DFT results

- oxygen vacancy near the a-SiO2/a-InGaZnO4 interface (model 2), 2.3 Å into the amorphous InGaZnO4 from interface 1: TASK (remark: one site in one model; one charge is only metastable; the defect moves or rebonds away from this site; an unsure charge correction; a lower structure may be missing; the same calculation in HSE06 missed its lab check) transition level above valence band of amorphous InGaZnO4 (+2/+1) 3.94 eV
- tin substituting for gallium together with added hydrogen near the amorphous Al2O3/amorphous InGaZnO4 interface, 0.6 Å into the amorphous InGaZnO4 from interface 1: HSE06 (remark: one site in one model; one charge is only metastable; the glass itself may hold the carrier; includes a wider rearrangement of the stack; this method missed its lab check) transition level above valence band of amorphous InGaZnO4 (+2/0) 2.71 eV
- Si on Hf's site near the interface of amorphous HfO2 on amorphous InGaZnO4, 2.5 Å into the amorphous HfO2 from interface 2, at a site bonded to 6 O: r2SCAN (remark: one site in one model; a metastable level in HSE06; the glass itself may hold the carrier; includes a wider rearrangement of the stack; the same calculation in HSE06 missed its lab check) transition level above valence band of amorphous InGaZnO4 (+2/+1) 0.83 eV